Calculated properties

Task: estimate the v2-sregTM result for AgInSn2 in Pmm2, #25 (remark: doubtful).
Answer: N(E) within ~0.2 eV of E_F 0.381 states/eV per atom

Q: What does HSE12 give for MoN in P6_3/mmc, #194?
A: The N(E) within ~0.2 eV of E_F is 0.249 states/eV per atom.

Q: What does PBEsol+SOC give for inverse Heusler Fe2CoSi (+0.75% biaxial strain in the (001) plane)?
A: The N(E) within ~0.2 eV of E_F is 0.436 states/eV per atom, the largest atomic spin magnetic moment is 2.604 μ_B and the largest orbital moment magnitude on any atom is 0.048 μ_B.

Q: What does DFT (r2SCAN) give for DyTi2Co2 in I4/mmm, #139 (-1.5% uniaxial strain along [100])?
A: The N(E) within ~0.2 eV of E_F is 1.060 states/eV per atom, the degree of spin polarisation around E_F is -36.74 %, the largest atomic spin magnetic moment is 4.783 μ_B and the uniaxial stress (tension positive) is -2.199 GPa.

Task: estimate the DFT (r2SCAN) result for Hf2CrIn in P4/mmm (+2.4% uniaxial strain along [100]).
Answer: N(E) within ~0.2 eV of E_F 0.605 states/eV per atom, Fermi velocity averaged over the Fermi surface 3.397 10⁵ m/s, total energy per atom referenced to zero strain 4.827 meV atom⁻¹ and uniaxial stress (tension positive) 3.210 GPa

Task: estimate the HSEsol result for LaAl in Pm-3m.
Answer: N(E) within ~0.2 eV of E_F 0.216 states/eV per atom and Fermi velocity averaged over the Fermi surface 6.736 10⁵ m/s

Q: What does WC give for Mn2CoSn3 in Cmmm, #65 (remark: doubtful: the result may owe much to the strain of another method's geometry)?
A: The N(E) within ~0.2 eV of E_F is 0.935 states/eV per atom, the degree of spin polarisation around E_F is -23.43 % and the largest atomic spin magnetic moment is 2.511 μ_B.

Task: estimate the r2SCAN+SOC result for SiSe2F5 in C2/m, #12 (+1.5% shear strain between [100] and [010]).
Answer: N(E) within ~0.2 eV of E_F 0.111 states/eV per atom